First-principles data

r2SCAN+rVV10 predicts that AlMe2(OiPr) adsorbed on bare GaN(10-10) (molecular adsorption, coverage 1.01 nm⁻²) (remark: at best metastable, as a reacted form is lower in r2SCAN+rVV10) has a net atoms-in-molecules (Bader) charge on the adsorbate of 0.07 e and an adsorption-induced change in vacuum level, ΔE_vac of -0.08 eV.
rev-vdW-DF2 gives SiH2I on the Si-terminated (112) surface of tetragonal MoSi2 bearing 9.7 CO species per nm² (slab cell with a surface area of 1.24 nm²) (remark: the surface itself rearranges; an adsorbed state may be short-lived; the layer has a lower arrangement that the search missed; may include a further rebuilding of the surface) a net QTAIM charge on the adsorbate of 0.19 e, a change in work function due to adsorption of -0.27 eV and a highest-frequency harmonic mode of the adsorbate of 2209 cm^-1.
rev-vdW-DF2 predicts that MoOCl4* on CH3-precovered Mo(321), 7.2 CH3 nm⁻² (slab cell with a surface area of 1.11 nm²) (remark: the layer rearranges into a higher form than its reference, and a lower one may exist; the search may have missed a lower arrangement of the layer) has a net QTAIM charge on the adsorbate of -2.20 e, a change in work function due to adsorption of 0.86 eV and a highest-frequency harmonic mode of the adsorbate of 583 cm^-1.
rev-vdW-DF2 predicts that atomic H adsorbed on Si-terminated tetragonal WSi2(112) precovered with 7.2 F per nm² (1.24 nm² cell) (remark: the surface itself rearranges; may include a further rebuilding of the surface) has a net QTAIM charge on the adsorbate of -0.28 e, a change in work function due to adsorption of -0.02 eV and a highest-frequency harmonic mode of the adsorbate of 1837 cm^-1.
rev-vdW-DF2 predicts that SiH3SiH2 on Si-precovered (14.4 Si/nm²) Ru/Si-terminated CsCl-type RuSi(110) (slab cell with a surface area of 0.97 nm²) (remark: the surface itself rearranges) has a net QTAIM charge on the adsorbate of -0.02 e, a change in work function due to adsorption of 0.12 eV and a highest-frequency harmonic mode of the adsorbate of 2147 cm^-1.
r2SCAN+rVV10 predicts that MeOH adsorbed on fluorinated α-Al2O3(1-102), with 8.2 terminal F and 8.2 bridging F per nm² (molecular adsorption, coverage 0.82 nm⁻²) (remark: the surface is metastable, as it has a lower form; a bond of the surface opens) has a net atoms-in-molecules (Bader) charge on the adsorbate of 0.03 e and an adsorption-induced change in vacuum level, ΔE_vac of -2.09 eV.
r2SCAN+rVV10 gives EtSH adsorbed on Cu(100), with half a layer of Cl in fourfold hollows (c(2×2)) (coverage 0.99 per nm², intact) a net atoms-in-molecules (Bader) charge on the adsorbate of 0.03 e and an adsorbate-induced work function change of -0.34 eV.
rev-vdW-DF2 predicts that Ni(CH2CHCH2)Cp adsorbed on Ni-terminated δ-Ni2Si(100) (axes b < a < c) precovered with 3.8 Cl per nm² (slab cell with a surface area of 1.05 nm²) has a net QTAIM charge on the adsorbate of -0.31 e, a change in work function due to adsorption of -1.18 eV and a highest-frequency harmonic mode of the adsorbate of 3137 cm^-1.
rev-vdW-DF2 gives an adsorbed Ni atom on the Si-terminated NiSi2(111) surface precovered with 5.2 CH3/nm² (slab cell with a surface area of 1.15 nm²) a net QTAIM charge on the adsorbate of -0.31 e, a change in work function due to adsorption of -0.04 eV and a highest-frequency harmonic mode of the adsorbate of 216 cm^-1.
rev-vdW-DF2 predicts that CH3O on O/Ir(111) at an O precoverage of 9.7 atoms/nm² (slab cell with a surface area of 1.03 nm²) (remark: the layer rearranges into a higher form than its reference, and a lower one may exist; the search may have missed a lower arrangement of the layer) has a net QTAIM charge on the adsorbate of -0.29 e, a change in work function due to adsorption of -0.33 eV and a highest-frequency harmonic mode of the adsorbate of 2979 cm^-1.
rev-vdW-DF2 gives RhF6 on B/Rh(111) at an B precoverage of 23.8 atoms/nm² (slab cell with a surface area of 1.01 nm²) (remark: the surface itself rearranges; the layer rearranges into a lower form than its reference; an adsorbed state may be short-lived; the layer has a lower arrangement that the search missed) a net QTAIM charge on the adsorbate of -2.30 e, a change in work function due to adsorption of 2.04 eV and a highest-frequency harmonic mode of the adsorbate of 671 cm^-1.
rev-vdW-DF2 gives MoCl4/Mo3Si(110) (Si termination, N(CH3)2 precoverage 3.7 nm⁻²) (slab cell with a surface area of 1.35 nm²) (remark: the layer rearranges into a higher form than its reference, and a lower one may exist; the search may have missed a lower arrangement of the layer) a net QTAIM charge on the adsorbate of -1.07 e, a change in work function due to adsorption of 1.10 eV and a highest-frequency harmonic mode of the adsorbate of 346 cm^-1.